the reaction CHCHCCH* + O* → CHCHCC* + OH* on Ru(10-15) | harmonic transition-state theory on optB88-vdW//rev-vdW-DF2 (remark: the same calculation in rev-vdW-DF2 missed its lab check on barriers) | log10 of the forward rate constant in s⁻¹ (200 °C, per site at unit coverages) 0.3 | log10 of the forward rate constant in s⁻¹ (300 °C, per site at unit coverages) 2.6 | log10 of the forward rate constant in s⁻¹ (400 °C, per site at unit coverages) 4.2 | log10 of the backward rate constant in s⁻¹ (300 °C, per site at unit coverages) 3.3
added Bi atom in a-SiO2, charge state q = +2, electron chemical potential at midgap, average over the cells' most stable sites | HSE06 on r2SCAN geometries (remark: not checked against measurements; a learned potential made the glass) | solution energy (against a free Bi atom) 1.60 eV
clean molybdenum (110) surface, reaction Ru(C6H6)(chd) → Ru(C6H6)* + chd* (Ru(C6H6)(chd) = (benzene)(1,3-cyclohexadiene)ruthenium), supercell area of 1.12 nm² | optB88-vdW//r2SCAN+rVV10 (remark: not checked against measurements) | reaction energy (from the separated reactants to the adsorbed products) -4.55 eV
InN (space group P63mc), Ge on In's site at the inversion domain boundary of the type IDB* on (10-10), charge +1 | r2SCAN meta-GGA | Bader charge of Ge (on the site nearest the fault plane) 2.02 e | distance from Ge to its nearest atom (on the site nearest the fault plane) 1.908 Å | Bader charge of Ge (far from the fault) 2.02 e | distance from Ge to its nearest atom (far from the fault) 1.908 Å
Mg-substituted wurtzite ZnO (16.7% cation-site substitution), (0001) film, equibiaxial strain +2%, one SQS realization (Zn40Mg8O48), lowest unconstrained path found for polarization switching in 48 f.u. | HSE06 on r2SCAN+rVV10 geometries | calculated band gap (at the transition state) 3.0 eV
gas-phase ion-pair formation e⁻ + GaMe(hfac) → Ga(hfac)⁻ + CH3⁺ + e⁻, hfac: hexafluoroacetylacetonato | ωB97M-V//ωB97X-D3(BJ) (remark: not checked against measurements) | thermochemical threshold energy at 0 K 9.29 eV
Si (Fd-3m) with In on 1.85% of the Si sites (9.2×10²⁰ cm⁻³), periodic array of neutral dopants, at the undoped r2SCAN lattice, site symmetry -43m | r2SCAN meta-GGA (remark: not checked against measurements) | mean nearest-neighbor distance of In 2.512 Å | displacement of In from the lattice site 0.00 Å | mean nearest-neighbor distance of the replaced atom in the undoped host 2.357 Å
the transition state of the gas-phase ligand exchange TaCl5 + SiH2I2 → TaCl4I + SiH2ClI, singlet path | ωB97X-D3(BJ) | Si-Cl distance (forming bond) 2.30 Å | Si-Cl Mayer bond order (forming bond) 0.69
AlN (space group No. 186), ordered alloy with As substituting for 1 of 8 N atoms, B4 parent lattice, cell formula Al8N7As, cell symmetry P3m1, total charge 0, tensile axis [0001], uniaxial stress conditions | r2SCAN meta-GGA | shortest Al-N distance (among the unstrained crystal's neighbours, at the highest stress) 1.9 Å | longest Al-N distance (among the unstrained crystal's neighbours, at the highest stress) 2.36 Å | shortest Al-As distance (among the unstrained crystal's neighbours, at the highest stress) 2.27 Å | longest Al-As distance (among the unstrained crystal's neighbours, at the highest stress) 2.40 Å
amorphous In-Ga-Zn oxide (In:Ga:Zn = 10:1:1), O atom (bonded to 1 In and 2 Ga at 1.82 to 2.20 Å), defect-free, quenched sample 1 | r2SCAN meta-GGA (remark: such values missed their lab check; a learned potential made the glass) | quadrupole coupling C_Q of ¹⁷O 4.62 MHz | field-gradient asymmetry η 0.39
a-Si:H with 10 at.% H (H12Si108 model), reaction Si-Si + H2 → Si-H + H-Si of one molecule with one Si-Si bond, bond with min. ETS among those tested | r2SCAN+rVV10 (remark: barely checked against measurements; a learned potential made the glass; probably about 0.2 eV too low, to judge by coupled cluster on molecules) | activation barrier (from the molecule's lowest state beside the bond) 0.64 eV
amorphous InGaZnO4, In atom (with a share of the trapped electrons; neighbours O at 2.12, 2.14, 2.27 and 2.44 Å; nearest metal In at 2.81 Å; 1.73 Å from the defect) at an O vacancy (charge 0; the missing O was bonded to 2 In and 1 Zn; nearest metals In at 1.7 Å, In at 2.0 Å, Zn at 2.6 Å, Ga at 3.4 Å and Ga at 3.7 Å) | r2SCAN meta-GGA (remark: not checked against measurements; a learned potential made the glass; with the core hole its sign may differ) | initial-state In 1s binding-energy shift (relative to its element's mean in the defect-free film) 0.34 eV | initial-state In 1s binding-energy shift (relative to the same atom without the defect) 0.48 eV